LaGa2Si2 [P-3m1], substitutional antimony impurity at the silicon site, 1/18 substitution / r2SCAN / density of states within about 0.4 eV of the Fermi level: 0.358 states/eV per atom
Ca2AgGa3Al4 [C222], substitutional germanium impurity at the gallium site (4-fold site), 1/9 substitution / r2SCAN / density of states within about 0.4 eV of the Fermi level: 0.245 states/eV per atom
WAs2 [C2/m], substitutional chlorine impurity at the arsenic site (8-fold site), 1/24 substitution / r2SCAN-L / density of states within about 0.4 eV of the Fermi level: 0.411 states/eV per atom
La2Pd3Zn4Al [P-4m2], neutral helium interstitial, simulation box of 30 atoms / r2SCAN / density of states within about 0.4 eV of the Fermi level: 0.490 states/eV per atom